compound & system & functional & remark & calculated E$_{g}$ (counting any defect levels) [eV] \\
\hline
layered hexagonal (held flat) AlN with Sc on 16.7% of the cation sites, with the dopants filling adjacent basal planes in turn & stress-free, Al40Sc8N48 cell & HSE06 on r2SCAN+rVV10 geometries & this method missed its lab check & 4.0 \\